Simulation summary

r²SCAN-D4//ωB97X-D3(BJ) predicts that the gas-phase ion-pair formation e⁻ + B(OEt)3 → B(OEt)2⁺ + OEt⁻ + e⁻ (remark: not checked against measurements) has a thermochemical threshold energy at 0 K of 9.73 eV. CCSD(T)//ωB97X-D3(BJ) predicts that H⁻ production by DEA to gas-phase HOCO with CO2 as the neutral fragment (parent molecule: hydroxyformyl radical) (remark: not checked against measurements) has a thermochemical threshold energy at 0 K of -0.77 eV. CCSD(T)//ωB97X-D3(BJ) gives dissociative electron ionisation of an isolated V(O)H2 molecule giving neutral VH2, O⁺ and 2 outgoing electrons (remark: not checked against measurements; some of this molecule's thresholds have a large triples correction) a thermochemical threshold energy at 0 K of 20.17 eV. r²SCAN-D4//ωB97X-D3(BJ) predicts that the gas-phase dissociative electron attachment e⁻ + CFCl2Br → CFClBr⁻ + Cl (remark: not checked against measurements) has a thermochemical threshold energy at 0 K of 0.91 eV. PBE0-D3(BJ)//ωB97X-D3(BJ) gives the gas-phase ion-pair formation e⁻ + IrCp(CO)(CNMe) → IrCp(CNMe)⁻ + CO⁺ + e⁻ (CNMe: methyl isocyanide) (remark: not checked against measurements) a thermochemical threshold energy at 0 K of 15.77 eV. r²SCAN-D4//ωB97X-D3(BJ) gives the gas-phase ion-pair formation e⁻ + WCp2H2 → WCp2H⁺ + H⁻ + e⁻ (remark: not checked against measurements) a thermochemical threshold energy at 0 K of 8.32 eV. ωB97M-V//ωB97X-D3(BJ) predicts that dissociative electron ionisation of an isolated SiCl(NH2) molecule giving neutral Si(NH2), Cl⁺ and 2 outgoing electrons (remark: not checked against measurements) has a thermochemical threshold energy at 0 K of 17.59 eV. CCSD(T)//ωB97X-D3(BJ) gives the gas-phase ion-pair formation e⁻ + Hf(NEtMe) → Hf⁺ + NEtMe⁻ + e⁻ (remark: not checked against measurements; an atom's spin-orbit lowering may be too small) a thermochemical threshold energy at 0 K of 9.80 eV.